Calculated properties

barium yttrium palladium oxide Ba₄YPd₃O₁₂ (space group R3̄m); r2SCAN; EFG tensor eigenvalue V_zz for Y -0.27 ×10²¹ V/m²; EFG asymmetry parameter η at the Y site 0.00
yttrium nickel iron oxide Y₄Ni₃FeO₁₂ (space group P1̄); r2SCAN+U; electronic density of states at the Fermi level N(E_F) 0.12 per eV per atom
Y-Ru-Zn compound Y₂RuZn₆ (space group P3̄m1); r2SCAN; R(450 nm) 60 %; R(550 nm) 60 %; R(633 nm) 59 %; R(650 nm) 59 %
thallium calcium manganese chloride Tl₃CaMn₂Cl₉ (space group P3̄m1); r2SCAN+U+rVV10; electron effective mass m* 0.47 m₀
Mg-Ti-Pd compound Mg₂TiPd₈ (space group C2/m); r2SCAN; N_3d(E_F) of Ti in states/(eV·Ti atom) 1.40; N_4d(E_F) of Pd in states/(eV·Pd atom) 0.30
Zr2Cu2Ga (space group Immm); r2SCAN; worst-axis resistivity scaling figure of merit ρ_0 × λ 15.6 ×10⁻¹⁶ Ω m²; spin polarisation of the current 8 %
beta-HNSr; r2SCAN; per-atom electron population of the occupied N(2p) states 4.7; band center ε_2p − E_VBM of occupied N states -1.62 eV; per-atom electron population of the occupied H(1s) states 0.3; band center ε_1s − E_VBM of occupied H states -4.35 eV
thallium tin fluoride TlSnF₇ (space group P2₁/c); r2SCAN; electron effective mass m* along a direction tilted 4° from the reciprocal axis a* 0.40 m₀; electron effective mass along a direction 4° from [001] 0.43 m₀; b-axis electron effective mass 0.45 m₀